Computed values

| Crystal | System | Method | Remark | Quadrupole coupling C_Q of ¹¹⁵In [MHz] | Field-gradient asymmetry η |
|---|---|---|---|---|---|
| amorphous InGaZnO4 (cooled at 270 K/ps) | In atom (bonded to 5 O at 2.09 to 2.20 Å), defect-free, quenched sample 6 | r2SCAN | such values missed their lab check, which had only other elements; a learned potential made the glass | 175 | 0.63 |